compound; case; theory; remark; result
reaction Ru(hfac)2(CO)2* → Ru(hfac)2(CO)* + CO* on Ru(0001) precovered with 0.6 hfac per nm²; 1.59 nm² cell, hfac: hexafluoroacetylacetonate; harmonic transition-state theory on r2SCAN+rVV10//rev-vdW-DF2; "the same calculation in rev-vdW-DF2 missed its lab check on clean surfaces' barriers; an adsorbed state may be short-lived; may be too fast, as any rise to the separated fragments isn't counted"; "lg(k_fwd/s⁻¹) at 200 °C 8.8; lg(k_fwd/s⁻¹) at 300 °C 9.7; lg(k_fwd/s⁻¹) at 400 °C 10.3"
the reaction Rh(Me-amd)(CO)2* → Rh(Me-amd)(CO)* + CO* on Rh(111) precovered with 6.4 CH3 per nm²; 1.57 nm² cell, Me-amd: N,N'-dimethylacetamidinate; harmonic transition-state theory on optB88-vdW//rev-vdW-DF2; "the same calculation in rev-vdW-DF2 missed its lab check on clean surfaces' barriers; the saddle has no imaginary mode on a rigid slab; may be too fast, as any rise to the separated fragments isn't counted"; "lg(k_fwd/s⁻¹) at 200 °C 12.7; lg(k_fwd/s⁻¹) at 300 °C 12.8; lg(k_fwd/s⁻¹) at 400 °C 12.8"
dissociation of adsorbed H2 into 2 H adatoms on Mo(110) at an acetylacetonate coverage of 1.7 nm⁻²; 1.75 nm² cell, acac: acetylacetonate; harmonic transition-state theory on rev-vdW-DF2; "this method missed its lab check on clean surfaces' barriers; the search may have missed a lower arrangement of the layer"; "lg(k_fwd/s⁻¹) at 200 °C 12.7; lg(k_fwd/s⁻¹) at 300 °C 12.8; lg(k_fwd/s⁻¹) at 400 °C 12.9; 300 °C reverse rate constant per site at unit coverages, log10(k/s⁻¹) 3.2; log10 of the unblocked reaction probability per gas-surface encounter at 300 °C (no blocking by the layer) 0.0"
reaction Ir(C2H4)(Cp)* → Ir(Cp)* + C2H4* on Ir(100); -; harmonic transition-state theory on RPBE//rev-vdW-DF2; "an adsorbate's ring lies on the surface, and has nearly left its metal; close to its periodic image, so may depend on the cell's size"; "lg(k_fwd/s⁻¹) at 200 °C -1.2; lg(k_fwd/s⁻¹) at 300 °C 1.2; lg(k_fwd/s⁻¹) at 400 °C 2.8"